{"compound": "the reaction Rh(acac)(cod)* + O* → Rh(acac)* + cyclo[CH(O)CH2CH2CHCHCH2CH2CH]* on Rh(211) precovered with 7.9 O per nm²", "system": "1.78 nm² cell, acac: acetylacetonate, cod: 1,5-cyclooctadiene", "method": "rev-vdW-DF2", "remark": "the barrier may be too high, as the path starts above the reactants' lowest state; the surface itself rearranges; the layer rearranges into a higher form than its reference, and a lower one may exist; the barrier may be too low, as DFT didn't follow the whole path; a lower path may have been missed; DFT didn't follow the whole path", "stretched Rh-C bond length in the TS geometry (bond breaking) [Å]": 2.23, "C–O distance in the transition state, forming bond [Å]": 2.10, "abs(ν_imag) at the TS, rigid slab [cm-1]": 384, "net QTAIM charge on the adsorbate in the transition state [e]": -0.29, "zero-point energy contribution to the forward activation barrier [eV]": -0.11}
{"compound": "reaction Rh(CH2CHCH2)(CO)2* → Rh(CH2CHCH2)(CO)* + CO* on the Al/Rh termination of RhAl(110) precovered by C2H5 at 4.0 per nm²", "system": "surface cell area 1.01 nm²", "method": "rev-vdW-DF2", "stretched Rh-C bond length in the TS geometry (bond breaking) [Å]": 2.48, "abs(ν_imag) at the TS, rigid slab [cm-1]": 88, "net QTAIM charge on the adsorbate in the transition state [e]": -0.85, "zero-point energy contribution to the forward activation barrier [eV]": -0.01}